PBEsol on HSE06 geometries gives the Sc–H complex (Sc_Zr–H_i) in monoclinic zirconia (charge -1, spin 1/2, about C1 symmetry, nucleus: Zr with 7 O at 2.13 to 2.26 Å, with the most spin) (remark: not checked against measurements; this charge is never the stable one) a quadrupole coupling eQVzz/h of ⁹¹Zr of -27.8 MHz.